Relaxed structures from a DFT study of interstitial O near the interface of Al2O3 on cation-terminated In0.5Ga0.5As(001)

They can include metastable forms and reference structures, such as a clean host or a free molecule. Learned potentials proposed many of the starting structures, and made any amorphous part.

A periodic cell (Al58As48Ga28H2In28O99), relaxed in HSE06:
263
Lattice="11.849 0 0 0 11.7451 0 0.4268 0.5867 31.418" pbc="T T T"
Ga 9.101 3.147 0.038
In 6.542 5.727 -0.001
In 0.629 0.128 0.091
O 7.943 10.585 0.098
Ga 2.703 3.394 0.224
In 11.479 6.585 0.244
In 6.232 11.747 0.577
Ga 3.029 9.159 0.813
Ga 9.03 9.291 0.836
As 4.453 4.779 1.52
As 10.289 4.709 1.638
As 7.714 1.826 1.668
As 1.775 1.719 1.832
As 1.616 7.474 1.784
As 7.583 7.495 1.764
As 10.629 10.794 1.858
As 4.481 10.6 2.068
In 0.085 3.23 3.106
In 5.982 3.283 3.067
Ga 9.099 0.376 3.215
Ga 3.147 6.097 3.184
Ga 8.939 6.08 3.234
In 6.056 8.943 3.336
In 0.152 9.116 3.281
Ga 3.063 0.357 3.411
As 1.727 4.642 4.624
As 7.695 10.553 4.625
As 4.526 1.815 4.718
As 10.372 1.844 4.718
As 7.569 4.639 4.69
As 10.363 7.583 4.657
As 4.377 7.58 4.757
As 1.723 10.551 4.79
In 6.087 0.249 6.129
In 0.137 6.128 6.11
Ga 9.013 9.076 6.122
In 11.931 0.305 6.167
Ga 3.077 3.222 6.15
Ga 8.965 3.23 6.18
In 6.019 6.122 6.181
Ga 3.067 9.085 6.231
As 7.626 1.732 7.645
As 1.704 1.757 7.625
As 4.419 4.668 7.649
As 10.366 4.691 7.613
As 1.68 7.6 7.645
As 7.622 7.63 7.609
As 10.347 10.546 7.617
As 4.464 10.564 7.634
Ga 3.064 0.276 9.081
Ga 8.987 0.254 9.098
In 6.015 3.195 9.106
In 11.936 3.204 9.096
Ga 3.052 6.133 9.094
Ga 8.994 6.158 9.066
In 6.022 9.072 9.106
In 11.918 9.07 9.094
As 7.621 4.697 10.542
As 1.664 10.555 10.537
As 4.412 1.736 10.572
As 10.354 1.718 10.572
As 1.662 4.699 10.563
As 4.43 7.574 10.564
As 10.345 7.588 10.58
As 7.615 10.535 10.573
In 6.041 0.289 12.025
Ga 3.021 3.221 11.997
Ga 8.982 3.223 11.999
Ga 3.002 9.037 11.957
Ga 8.956 9.037 12.029
In 11.933 0.248 12.064
In 6.042 6.135 12.064
In 11.933 6.136 12.083
As 4.385 10.499 13.355
As 1.633 1.814 13.488
As 7.61 1.808 13.482
As 4.41 4.649 13.479
As 10.347 4.634 13.539
As 1.656 7.643 13.542
As 10.306 10.49 13.495
As 7.637 7.579 13.574
Ga 3.055 12.008 14.745
Ga 8.966 0.29 14.884
Ga 3.04 6.109 14.919
In 5.963 9.12 14.886
In 5.949 3.183 15.002
In 11.794 8.991 15.048
In 11.897 3.206 15.105
Ga 8.997 6.048 15.058
As 1.584 10.691 16.207
As 4.478 1.463 16.328
As 7.435 10.747 16.296
As 4.486 7.543 16.371
As 10.317 1.586 16.509
As 7.625 4.516 16.529
As 1.734 4.706 16.471
As 10.365 7.432 16.655
Ga 2.88 9.031 17.392
Ga 8.733 9.089 17.483
Ga 3.018 2.898 17.606
In 6.396 6.412 17.789
In 0.367 0.463 17.996
Ga 8.812 2.782 18.058
O 1.505 7.985 18.132
In 6.068 0.36 18.26
In 0.451 6.188 18.275
O 7.361 8.129 18.372
O 1.549 2.115 18.546
O 4.303 3.299 18.918
O 7.765 1.486 19.01
H 9.549 3.679 19.092
O 2.829 9.984 19.072
O 8.735 10.132 19.104
O 3.348 5.978 19.496
O 4.347 0.667 19.581
Al 1.371 8.949 19.58
O 0.601 4.61 19.716
O 5.75 10.235 19.686
Al 4.561 4.806 19.767
O 6.067 5.776 19.778
Al 7.221 9.244 19.75
O 11.546 9.36 19.849
O 11.565 11.796 19.921
Al 1.057 2.953 20.02
Al 10.174 10.614 20.119
Al 4.05 10.752 20.129
O 11.789 6.957 20.431
Al 4.269 2.234 20.526
Al 7.957 1.43 20.839
O 11.403 2.486 20.831
O 2.296 8.269 20.92
O 6.226 2.152 21.02
O 2.522 2.954 20.996
Al 3.085 6.743 20.998
O 9.493 0.436 21.147
Al 0.399 5.494 21.217
O 7.2 8.149 21.182
O 4.721 3.972 21.339
Al 11.038 8.33 21.324
Al 6.199 6.652 21.354
O 9.597 9.479 21.361
Al 11.414 0.827 21.632
O 8.505 3.055 21.613
O 3.225 10.57 21.773
Al 6.695 3.655 21.938
O 2.069 5.603 21.949
Al 10.272 3.263 21.992
O 4.548 6.804 21.963
O 4.132 1.252 22.101
O 7.285 11.988 22.137
O 10.919 4.895 22.236
O 1.24 0.891 22.38
Al 3.008 4.039 22.372
O 6.892 5.382 22.399
Al 2.213 9.177 22.443
O 9.944 7.375 22.452
Al 8.531 8.512 22.472
O 0.386 9.013 22.509
Al 5.791 1.082 22.578
Al 8.999 11.479 22.847
Al 2.834 12.005 22.845
O 10.888 11.395 22.984
O 11.032 2.308 23.273
O 6.359 2.662 23.542
Al 10.259 6.033 23.512
O 1.618 3.707 23.586
O 2.95 8.018 23.587
O 8.6 9.933 23.635
O 4.183 4.594 23.655
Al 1.078 2.019 23.798
O 7.697 7.661 23.813
Al 11.861 10.201 23.781
Al 3.898 6.439 23.86
O 8.924 1.171 23.958
O 1.867 10.283 24.014
Al 7.153 6.029 24.108
O 5.267 12.136 24.237
O 8.928 5.21 24.288
O 2.77 1.179 24.388
O 11.765 6.355 24.419
O 5.435 6.847 24.585
Al 7.444 1.668 24.661
Al 5.343 3.818 24.707
Al 1.2 5.1 24.683
O 6.519 11.948 24.927
Al 10.357 1.715 24.958
Al 2.477 8.898 25.037
Al 8.211 8.93 25.068
O 6.778 4.673 25.202
O 2.664 5.924 25.164
O 11.075 9.578 25.221
O 12.118 1.468 25.252
O 6.438 9.438 25.443
O 9.527 7.607 25.564
Al 8.553 4.147 25.727
Al 11.451 7.781 25.682
Al 3.85 1.188 25.846
O 10.27 3.378 25.824
Al 5.469 8.057 25.856
O 4.723 2.805 25.963
O 7.89 2.505 26.074
O 1.296 8.329 26.179
O 3.797 8.671 26.159
O 9.776 0.532 26.324
O 1.06 4.338 26.271
Al 6.29 10.86 26.518
O 8.61 9.754 26.665
Al 10.341 10.537 26.68
Al 0.842 1.053 26.825
O 4.761 11.727 26.824
Al 2.694 5.144 26.94
O 4.505 5.427 26.986
O 11.193 6.579 27.03
Al 9.436 6.651 27.034
O 12.136 11.196 27.037
O 2.517 1.369 27.099
Al 11.494 3.678 27.097
O 6.637 7.399 27.073
O 8.705 5.09 27.238
Al 8.561 1.369 27.483
Al 2.672 8.114 27.575
O 7.116 12.071 27.582
Al 4.862 3.756 27.656
O 11.654 2.077 27.873
O 1.979 6.481 27.931
Al 7.727 8.764 28.002
O 3.069 3.78 28.081
Al 5.585 6.347 28.125
O 10.87 9.499 28.201
O 6.137 9.711 28.174
Al 12.18 6.233 28.416
O 4.208 7.64 28.427
Al 5.454 0.577 28.527
O 6.262 4.683 28.51
O 8.962 7.478 28.457
O 4.957 2.255 28.551
O 8.718 2.774 28.567
O 2.066 9.584 28.643
Al 0.457 10.412 28.572
Al 3.106 2.027 28.718
Al 7.983 4.313 28.734
O 11.8 4.529 28.681
O 9.378 12.174 28.948
Al 10.811 1.354 29.294
Al 5.281 8.665 29.331
O 3.746 12.052 29.27
Al 10.051 8.517 29.446
O 8.456 9.558 29.446
O 11.54 7.243 29.648
O 6.278 7.244 29.709
Al 3.093 10.557 29.746
Al 8.108 11.236 29.738
O 11.95 11.744 29.726
O 1.756 2.197 29.916
Al 0.683 3.596 30.031
O 6.49 11.987 29.981
O 8.338 4.835 30.451
O 4.325 9.507 30.511
O 10.957 2.705 30.559
H 4.149 3.393 30.625
O 1.514 4.721 31.08
O 10.466 8.784 31.172
O 2.219 10.755 31.257

A periodic cell (Al58As48Ga28H2In28O99, charge -2), relaxed in HSE06:
263
Lattice="11.849 0 0 0 11.7451 0 0.4268 0.5867 31.418" pbc="T T T"
Ga 9.088 3.137 0.025
In 0.576 0.172 0.097
In 6.524 5.656 0.087
Ga 2.648 3.386 0.194
In 11.393 6.612 0.156
In 6.167 0.012 0.57
Ga 8.936 9.365 0.681
Ga 2.942 9.192 0.894
As 10.264 4.733 1.621
As 4.399 4.752 1.56
As 7.673 1.833 1.668
As 7.57 7.527 1.74
As 1.74 1.743 1.847
As 1.52 7.473 1.786
As 10.551 10.804 1.813
As 4.446 10.614 2.117
In 0.055 3.264 3.105
In 5.957 3.283 3.091
Ga 9.061 0.394 3.199
Ga 3.098 6.112 3.181
Ga 8.919 6.115 3.216
In 6.038 8.947 3.334
In 0.074 9.139 3.258
Ga 3.032 0.378 3.427
As 1.698 4.659 4.643
As 7.675 10.564 4.631
As 4.5 1.824 4.746
As 10.349 1.856 4.712
As 7.555 4.665 4.689
As 10.331 7.602 4.674
As 4.349 7.588 4.757
As 1.673 10.559 4.78
In 6.075 0.259 6.14
In 0.119 6.155 6.119
Ga 8.991 9.097 6.136
In 11.91 0.326 6.171
Ga 3.062 3.243 6.167
Ga 8.953 3.251 6.176
In 6.001 6.141 6.184
Ga 3.042 9.103 6.22
As 7.623 1.748 7.65
As 1.695 1.768 7.635
As 10.357 4.705 7.619
As 7.607 7.647 7.621
As 4.45 10.572 7.636
As 10.339 10.562 7.631
As 4.415 4.683 7.665
As 1.674 7.618 7.654
Ga 3.068 0.292 9.093
Ga 8.988 0.277 9.113
In 6.023 3.213 9.122
In 11.939 3.227 9.107
Ga 3.052 6.155 9.11
Ga 8.993 6.177 9.076
In 6.017 9.095 9.122
In 11.922 9.092 9.11
As 1.68 10.569 10.55
As 4.429 1.744 10.583
As 10.366 1.736 10.582
As 1.671 4.714 10.577
As 7.632 4.718 10.554
As 4.437 7.591 10.579
As 10.357 7.598 10.588
As 7.621 10.555 10.585
Ga 3.048 3.237 12.011
Ga 9.009 3.253 12.014
Ga 3.025 9.06 11.985
Ga 8.972 9.052 12.04
In 6.061 0.311 12.063
In 11.958 0.27 12.078
In 6.056 6.157 12.086
In 11.948 6.152 12.111
As 4.42 10.505 13.388
As 1.672 1.825 13.496
As 7.648 1.843 13.493
As 4.434 4.662 13.496
As 10.338 10.502 13.49
As 10.377 4.643 13.569
As 7.659 7.598 13.581
As 1.691 7.651 13.556
Ga 3.091 0.279 14.776
Ga 9.017 0.315 14.888
In 6.014 9.139 14.944
In 6.001 3.222 15.034
Ga 3.081 6.129 14.964
In 11.959 3.219 15.135
Ga 9.017 6.073 15.081
In 11.834 9.011 15.057
As 1.632 10.692 16.222
As 4.527 1.501 16.338
As 7.468 10.825 16.286
As 4.556 7.522 16.406
As 10.407 1.577 16.511
As 1.8 4.7 16.51
As 7.645 4.574 16.57
As 10.408 7.446 16.645
Ga 2.93 9.003 17.393
Ga 8.792 9.143 17.414
Ga 3.14 2.927 17.708
Ga 8.88 2.809 18.012
In 6.423 6.417 17.977
In 0.467 0.468 18.053
O 1.547 7.958 18.123
O 7.327 8.245 18.197
In 6.045 0.436 18.323
In 0.487 6.164 18.306
O 1.675 2.094 18.583
O 7.851 1.488 18.914
O 4.413 3.317 19.002
H 9.668 3.7 19.015
O 2.856 9.961 19.052
O 8.816 10.148 19.051
O 3.53 5.973 19.537
O 4.284 0.704 19.586
Al 1.405 8.95 19.564
Al 7.217 9.34 19.605
O 5.739 10.329 19.578
O 0.823 4.556 19.723
O 11.545 9.256 19.795
Al 4.722 4.789 19.911
O 6.198 5.789 19.942
O 11.747 11.683 19.959
Al 1.228 2.894 20.091
Al 10.254 10.596 20.108
Al 4.013 10.792 20.159
O 11.722 6.821 20.378
Al 8.073 1.405 20.737
Al 4.374 2.162 20.681
O 11.549 2.414 20.804
O 6.31 2.11 20.934
O 2.246 8.192 20.91
O 7.263 8.23 20.936
Al 3.212 6.767 21.007
O 9.642 0.419 21.069
O 2.647 2.881 21.126
Al 0.544 5.447 21.194
Al 10.997 8.225 21.252
O 9.646 9.466 21.353
O 8.641 2.993 21.485
O 4.798 3.913 21.466
Al 11.539 0.775 21.695
Al 6.385 6.757 21.672
O 3.12 10.499 21.702
Al 10.363 3.182 21.912
O 7.416 11.829 21.857
Al 6.783 3.582 21.987
O 2.178 5.619 21.963
O 4.616 6.886 22.049
O 4.346 0.995 22.197
O 11.061 4.81 22.184
Al 8.463 8.488 22.321
O 7.037 5.254 22.441
O 9.86 7.288 22.417
Al 2.113 9.152 22.428
O 1.354 0.817 22.453
Al 3.124 4.045 22.469
O 12.148 8.827 22.478
Al 6.044 0.979 22.572
Al 9.009 11.399 22.75
O 10.86 11.307 22.988
Al 3.003 11.786 23.099
O 11.034 2.188 23.207
O 7.232 7.526 23.201
O 6.609 2.539 23.392
Al 10.375 5.933 23.387
O 1.617 3.711 23.58
O 2.906 8.11 23.642
O 8.519 9.822 23.576
O 4.152 4.761 23.738
Al 11.722 10.023 23.724
Al 1.187 1.979 23.793
Al 3.809 6.574 23.813
O 1.604 10.301 23.908
O 8.891 1 23.973
Al 7.543 6.036 24.113
O 9.128 5.08 24.244
O 3.902 10.635 24.349
O 6.257 12.028 24.268
O 2.854 1.379 24.409
O 11.82 6.36 24.373
Al 7.375 1.576 24.638
Al 1.215 5.049 24.683
O 5.228 6.73 24.849
Al 10.35 1.597 24.888
Al 2.751 9.335 24.98
Al 8.018 9.043 25.072
O 12.13 1.475 25.227
O 6.893 4.797 25.242
O 10.969 9.321 25.186
Al 5.115 4.793 25.255
O 2.599 5.928 25.257
Al 5.345 10.936 25.265
O 8.462 7.312 25.359
O 6.292 9.432 25.352
Al 11.835 7.777 25.602
Al 8.538 4.056 25.728
O 10.215 3.247 25.804
Al 3.768 1.589 25.911
O 4.66 3.153 25.997
Al 5.406 8.047 25.982
O 7.829 2.402 26.074
O 1.488 8.513 26.105
O 0.966 4.337 26.284
O 3.854 8.799 26.314
O 9.811 12.196 26.328
O 8.639 9.639 26.625
O 4.826 12.021 26.558
Al 10.315 10.45 26.666
Al 0.799 1.031 26.802
O 10.972 6.831 26.848
Al 9.148 6.757 26.894
Al 2.585 5.159 26.994
O 4.499 5.434 26.975
O 12.17 11.143 26.98
O 2.437 1.505 27.114
Al 11.4 3.61 27.069
O 8.745 5.079 27.222
O 6.481 7.481 27.253
Al 8.567 1.337 27.485
Al 2.641 8.157 27.557
Al 4.823 3.737 27.752
O 1.786 6.545 27.845
O 7.206 12.022 27.834
O 11.654 2.06 27.889
Al 7.575 8.914 28.023
O 3.039 3.862 28.194
O 10.859 9.512 28.188
Al 11.954 6.29 28.257
Al 5.513 6.351 28.255
O 8.818 7.533 28.401
Al 5.472 12.194 28.379
O 4.884 2.174 28.504
O 8.764 2.805 28.521
O 6.237 4.67 28.526
O 4.073 7.546 28.542
O 6.019 9.709 28.523
O 11.694 4.567 28.604
Al 0.439 10.423 28.558
Al 3.081 1.976 28.749
Al 7.994 4.322 28.709
O 2.003 9.549 28.709
O 9.392 12.207 28.991
O 3.681 11.939 29.093
Al 10.802 1.359 29.305
Al 9.94 8.556 29.374
O 8.457 9.662 29.396
Al 5.161 8.569 29.489
Al 7.907 11.346 29.534
O 11.357 7.204 29.577
O 11.968 11.762 29.71
Al 3.055 10.522 29.783
O 1.749 2.22 29.944
Al 0.663 3.639 29.948
O 6.1 7.108 29.876
O 6.296 12.062 30.039
O 8.314 4.817 30.455
O 10.963 2.734 30.55
O 4.18 9.421 30.639
H 4.15 3.389 30.652
O 1.482 4.739 31.035
O 10.41 8.814 31.108
O 2.217 10.847 31.303
O 8.261 11.222 31.414

A periodic cell (Al58As48Ga28H2In28O99, charge -1, net moment 1 μB), relaxed in HSE06:
263
Lattice="11.849 0 0 0 11.7451 0 0.4268 0.5867 31.418" pbc="T T T"
Ga 9.089 3.134 0.015
O 7.834 10.64 -0.003
In 0.579 0.175 0.086
In 6.526 5.651 0.079
In 11.398 6.612 0.148
Ga 2.636 3.381 0.175
In 6.166 0.016 0.564
Ga 8.936 9.367 0.671
Ga 2.944 9.194 0.891
As 10.265 4.735 1.615
As 4.398 4.751 1.556
As 7.675 1.833 1.667
As 7.572 7.527 1.733
As 1.743 1.743 1.844
As 1.523 7.473 1.785
As 10.551 10.808 1.807
As 4.447 10.618 2.116
In 0.056 3.268 3.092
In 5.958 3.287 3.082
Ga 9.061 0.396 3.195
Ga 3.102 6.113 3.176
Ga 8.922 6.118 3.209
In 0.075 9.142 3.247
In 6.042 8.947 3.322
Ga 3.033 0.381 3.424
As 1.699 4.659 4.637
As 7.675 10.565 4.626
As 4.501 1.83 4.742
As 10.352 1.862 4.705
As 7.558 4.665 4.684
As 10.332 7.608 4.667
As 4.352 7.594 4.751
As 1.674 10.559 4.776
In 6.076 0.264 6.132
In 0.119 6.159 6.11
Ga 8.992 9.102 6.133
In 11.911 0.331 6.161
Ga 3.062 3.247 6.165
Ga 8.955 3.255 6.174
In 6.003 6.145 6.175
Ga 3.043 9.107 6.219
As 7.626 1.747 7.645
As 1.698 1.766 7.63
As 10.361 4.711 7.615
As 1.676 7.616 7.648
As 7.611 7.646 7.614
As 4.452 10.577 7.631
As 10.342 10.568 7.625
As 4.418 4.689 7.659
Ga 3.069 0.295 9.097
Ga 8.991 0.281 9.116
In 6.025 3.218 9.115
In 11.942 3.231 9.101
Ga 3.054 6.158 9.113
Ga 8.994 6.182 9.078
In 6.019 9.098 9.116
In 11.922 9.095 9.103
As 7.635 4.718 10.549
As 1.68 10.566 10.545
As 10.372 1.743 10.577
As 4.434 1.75 10.578
As 1.674 4.713 10.574
As 4.441 7.597 10.574
As 10.363 7.603 10.584
As 7.623 10.554 10.581
Ga 3.052 3.24 12.019
Ga 9.014 3.259 12.018
Ga 3.024 9.061 11.991
Ga 8.974 9.057 12.048
In 6.063 0.314 12.064
In 11.959 0.273 12.079
In 6.058 6.161 12.086
In 11.951 6.154 12.114
As 4.423 10.508 13.382
As 1.674 1.826 13.494
As 7.652 1.845 13.486
As 4.438 4.668 13.495
As 10.343 10.505 13.49
As 10.379 4.649 13.568
As 1.694 7.65 13.556
As 7.665 7.597 13.578
Ga 3.095 0.278 14.787
Ga 9.019 0.324 14.898
In 6.01 9.138 14.946
In 6.013 3.233 15.037
Ga 3.085 6.13 14.978
In 11.957 3.218 15.142
Ga 9.021 6.078 15.097
In 11.837 9.014 15.065
As 1.633 10.695 16.224
As 4.538 1.51 16.329
As 7.459 10.832 16.276
As 4.559 7.525 16.41
As 10.41 1.579 16.516
As 1.8 4.695 16.508
As 7.65 4.58 16.575
As 10.411 7.456 16.648
Ga 2.932 9.006 17.403
Ga 8.787 9.152 17.428
Ga 3.144 2.923 17.724
Ga 8.884 2.81 18.025
In 6.425 6.423 17.991
In 0.471 0.464 18.066
O 1.546 7.961 18.122
O 7.321 8.256 18.2
In 0.504 6.162 18.329
In 6.04 0.452 18.357
O 1.675 2.095 18.584
O 7.855 1.487 18.915
O 4.422 3.318 19
H 9.672 3.709 19.019
O 2.851 9.967 19.052
O 8.81 10.159 19.051
O 3.528 5.971 19.536
O 4.271 0.711 19.581
Al 1.401 8.953 19.569
Al 7.214 9.348 19.616
O 5.737 10.343 19.58
O 0.826 4.553 19.727
O 11.538 9.254 19.79
Al 4.721 4.789 19.917
O 6.198 5.786 19.943
O 11.748 11.681 19.963
Al 1.226 2.889 20.099
Al 10.252 10.598 20.115
Al 4.005 10.799 20.166
O 11.724 6.818 20.376
Al 8.074 1.401 20.745
Al 4.373 2.16 20.693
O 11.544 2.414 20.801
O 6.308 2.102 20.929
O 2.245 8.19 20.907
O 7.257 8.23 20.937
Al 3.21 6.765 21.009
O 9.641 0.418 21.071
O 2.649 2.879 21.127
Al 0.543 5.444 21.202
Al 10.992 8.222 21.252
O 9.64 9.461 21.348
O 8.637 2.991 21.483
O 4.798 3.907 21.467
Al 11.534 0.779 21.709
Al 6.384 6.756 21.68
O 3.113 10.496 21.701
Al 10.359 3.182 21.914
O 7.414 11.821 21.857
Al 6.781 3.577 21.989
O 2.177 5.617 21.962
O 4.614 6.882 22.048
O 4.346 0.982 22.192
O 11.057 4.808 22.185
Al 8.461 8.484 22.324
O 7.033 5.249 22.442
O 9.859 7.285 22.414
Al 2.11 9.148 22.429
O 1.353 0.817 22.454
Al 3.121 4.044 22.475
O 12.145 8.826 22.474
Al 6.043 0.968 22.577
Al 9.006 11.395 22.756
O 10.856 11.301 22.988
Al 2.999 11.779 23.104
O 11.03 2.18 23.201
O 7.23 7.522 23.2
O 6.606 2.531 23.39
Al 10.372 5.932 23.39
O 1.614 3.711 23.579
O 2.904 8.106 23.641
O 8.519 9.817 23.577
O 4.151 4.758 23.739
Al 11.72 10.019 23.725
Al 1.191 1.977 23.797
Al 3.807 6.571 23.819
O 1.603 10.298 23.906
O 8.887 0.999 23.974
Al 7.54 6.033 24.117
O 9.125 5.078 24.243
O 3.9 10.632 24.349
O 6.256 12.022 24.271
O 2.856 1.377 24.408
O 11.818 6.36 24.372
Al 7.372 1.573 24.642
Al 1.213 5.049 24.685
O 5.229 6.726 24.849
Al 10.348 1.594 24.89
Al 2.749 9.331 24.981
Al 8.018 9.042 25.077
O 12.128 1.475 25.226
O 6.891 4.791 25.243
O 10.967 9.319 25.186
Al 5.114 4.79 25.257
O 2.599 5.926 25.257
Al 5.342 10.931 25.268
O 8.459 7.31 25.359
O 6.292 9.428 25.353
Al 11.833 7.776 25.603
Al 8.537 4.054 25.728
O 10.213 3.244 25.801
Al 3.767 1.587 25.911
O 4.659 3.15 25.998
Al 5.406 8.043 25.982
O 7.826 2.4 26.078
O 1.487 8.512 26.105
O 0.964 4.335 26.285
O 3.853 8.795 26.314
O 9.81 12.195 26.328
O 8.638 9.637 26.63
O 4.823 12.018 26.559
Al 10.314 10.448 26.668
Al 0.797 1.031 26.802
O 10.97 6.83 26.847
Al 9.146 6.754 26.895
Al 2.584 5.157 26.995
O 4.499 5.431 26.976
O 12.168 11.143 26.98
O 2.436 1.504 27.114
Al 11.397 3.61 27.067
O 8.744 5.075 27.221
O 6.48 7.479 27.256
Al 8.564 1.334 27.485
Al 2.64 8.155 27.557
Al 4.823 3.735 27.753
O 1.785 6.542 27.845
O 7.204 12.019 27.834
O 11.655 2.062 27.892
Al 7.575 8.909 28.027
O 3.038 3.861 28.196
O 10.858 9.511 28.19
Al 5.511 6.348 28.255
Al 11.952 6.289 28.254
O 8.818 7.529 28.403
Al 5.469 12.191 28.376
O 4.884 2.172 28.505
O 8.769 2.801 28.526
O 6.236 4.668 28.528
O 4.072 7.544 28.543
O 6.021 9.709 28.526
O 11.688 4.567 28.602
Al 0.439 10.423 28.557
Al 3.081 1.973 28.747
Al 7.993 4.318 28.706
O 2.001 9.547 28.71
O 9.389 12.2 28.99
O 3.677 11.939 29.095
Al 10.794 1.358 29.3
Al 9.94 8.553 29.373
O 8.456 9.656 29.404
Al 5.16 8.569 29.488
Al 7.902 11.341 29.53
O 11.357 7.202 29.575
O 11.967 11.765 29.708
Al 3.053 10.52 29.782
Al 0.658 3.638 29.939
O 6.098 7.106 29.877
O 1.757 2.226 29.953
O 6.292 12.058 30.038
O 8.313 4.814 30.455
O 10.962 2.732 30.551
O 4.18 9.422 30.64
H 4.166 3.407 30.653
O 1.472 4.739 31.035
O 10.415 8.813 31.109
O 2.215 10.846 31.304
